Simulation summary

| formula | symmetry | system | method | remark | formation energy E_f [eV] |
|---|---|---|---|---|---|
| S4SeTeZn6 | P3m1 | neutral native S interstitial, 36-atom simulation cell, with respect to the elemental phases | DFT-PBE | doubtful: it includes the strain energy of another functional's geometry | 2.2 |